With r2SCAN, we obtain for orthorhombic ScCuSn<sub>2</sub> [Cmcm, No. 63] a Sc 3d orbital occupancy per atom of 1.9, a scandium 3d band centre (filled states only, Fermi level at zero) of -1.75 eV, a Cu 3d orbital occupancy per atom of 9.7, a copper 3d band centre (filled states only, Fermi level at zero) of -3.80 eV, a Sn 5s orbital occupancy per atom of 1.5 and a tin 5s band centre (filled states only, Fermi level at zero) of -7.87 eV.